DFT results

Task: estimate the DFT-PBE result for TaW4CN4 (space group No. 187).
Answer: unit-cell parameter a 2.905 Å, unit cell dimension c 14.39 Å, mass per unit volume 15.54 g/cc, mean nearest-neighbour distance 2.201 Å, minimum distance from Ta to its nearest neighbors 2.228 Å and maximum first-shell bond length around tantalum 2.228 Å

Q: What does HSE06@PBE give for 3C-SiC (space group F-43m) (at 12 GPa)?
A: The theoretical minimum direct band gap is 5.838 eV.
When SiC (3C, F-43m) at ambient pressure is measured, the smallest direct gap is 6.0 eV (298 K).

Q: What does PET-OMAD-S (machine-learned potential) give for Na2LiF3 (space group P-3m1) (+2% biaxial strain in the (0001) plane)?
A: The min. optical phonon freq. at Γ (imag. as negative) is 90.40 cm-1.

Q: What does GFN1-xTB (tight binding) give for alpha-titanium (+1% equibiaxial strain in (0001)) (remark: without LO-TO splitting)?
A: The maximum zone-center phonon frequency (no LO-TO splitting) is 306 cm-1.